Crystal & Symmetry & System & Theory & Volume per atom [Å³ per atom] \\
\hline
orthorhombic Ca$_2$Ag$_2$Al & Immm, #71 & - & DFT-LDA & 22.5 \\
orthorhombic ordered Sc$_{0.75}$Ga$_{0.25}$N & Pmmm, #47 & - & GGA-PBEsol & 10.8 \\
NSe & C2/c & - & r2SCAN+D3(BJ) & 18.3 \\
trigonal ZrAs$_2$O$_6$F$_2$ & P$\bar{3}$m1, #164 & at p = 6 GPa & DFT-LDA & 11.6 \\
monoclinic TaNb$_3$SbN$_3$ & Cm, #8 & - & HSE & 14.2 \\
tetragonal InAl$_2$BN$_4$ & P$\bar{4}$2m, #111 & at p = 5 GPa & r²SCAN & 10.0 \\
Nb2AlC & R-3m & - & PET-OMAD-S (machine-learned potential) & 14.5 \\
orthorhombic ordered AlP$_{0.6}$As$_{0.4}$ & Imm2, #44 & - & PET-OMAD-S (machine-learned potential) & 21.4 \\
rhombohedral RhPdO$_2$ & R$\bar{3}$m, #166 & -3% [11$\bar{2}$0] uniaxial strain & r²SCAN & 11.9 \\
SiSn & P63mc & +1% biaxial strain in the (0001) plane & r²SCAN & 27.7 \\
rhombohedral In$_3$Al$_2$P$_2$As$_3$ & R3m, #160 & - & PET-OMat-S+D3(BJ) (machine-learned potential) & 25.0 \\
IBr & P21/c & at 4 GPa & PBEsol+D3 & 28.9 \\
hexagonal ordered Ba$_{0.5}$Ca$_{0.5}$As & P$\bar{6}$m2, #187 & +2% [1$\bar{1}$00] uniaxial strain & HSE & 31.8 \\
monoclinic ordered Sn$_{0.5}$Ge$_{0.25}$Si$_{0.25}$ & C2/m, #12 & - & r²SCAN & 27.6 \\
orthorhombic Ga$_3$AlP$_2$As$_2$ & Fmm2, #42 & - & GGA-PBEsol & 21.4 \\
tetragonal LaTiBN & P4/nmm, #129 & - & r2SCAN+rVV10 & 15.2 \\